InGaZnO4 (amorphous, low density, 5.24 g/cm³), In atom (neighbours O at 2.10, 2.10, 2.16 and 2.60 Å; nearest metal Zn at 2.91 Å; 2.24 Å from the defect) with the most spin in its sphere at an O vacancy (charge +1; the missing O was bonded to 1 In and 2 Zn; nearest metals Zn at 1.7 Å, In at 2.2 Å, Zn at 2.3 Å, Zn at 3.7 Å and In at 4.0 Å) by r2SCAN meta-GGA (remark: not checked against measurements; a learned potential made the glass; this method's Ga and In couplings were 30 to 70% too small in two measured radicals; the isotropic part lacks core polarization; this form is never the stable one in HSE06) -> isotropic hyperfine constant A_iso of ¹¹⁵In 2951 MHz, smallest-magnitude principal value of the ¹¹⁵In hyperfine tensor 2866 MHz, intermediate-magnitude principal value of the ¹¹⁵In hyperfine tensor 2868 MHz, largest-magnitude eigenvalue of the In-115 hyperfine matrix 3121 MHz